{"compound": "tetragonal intermetallic Mo₂Ag₂Cu", "space_group": "I4mm, no. 107", "system": "at 8 GPa", "method": "optB88-vdW", "average volume per atom [Å³ per atom]": 15}
{"compound": "orthorhombic intermetallic AgAl₃", "space_group": "Cmcm, no. 63", "method": "r²SCAN", "electron-phonon resistivity at 300 K [μΩ-cm]": 7}
{"compound": "LiZn2ScO4", "space_group": "I-42m", "system": "on the lattice of LiZn2AlO4", "method": "r²SCAN", "nearest-neighbor distance averaged over all atoms [Å]": 1.899, "⟨d⟩ from the Sc site to its 4 NNs [Å]": 1.954}
{"compound": "monoclinic Ge2 O7 Sc1 Y1", "space_group": "C2, no. 5", "system": "-1.6% biaxial strain in the (001) plane", "method": "HSE06+BSE", "lowest direct exciton binding energy [eV]": 0.588, "energy of the lowest optically active exciton [eV]": 5.529, "BSE refractive index at 589 nm": 1.938}
{"compound": "tetragonal sodium scandium tungsten oxide NaScW₂O₈", "space_group": "I4̄, no. 82", "method": "HSE", "calculated E_g^dir [eV]": 4.972}
{"compound": "rhombohedral intermetallic LaPt₂Sn", "space_group": "R3̄m, no. 166", "method": "HSE", "calculated bandgap [eV]": 0.0}
{"compound": "rhombohedral Al1 As2 B1", "space_group": "R3m, no. 160", "system": "at 15 GPa", "method": "PBE0", "calculated bandgap [eV]": 1.4}
{"compound": "tetragonal Cu1 Li1 Na1 P1 S4", "space_group": "I4̄, no. 82", "system": "+1.6% biaxial strain in the (001) plane, other dimensions held", "method": "GGA-PBEsol", "static dielectric constant ε_0": 10}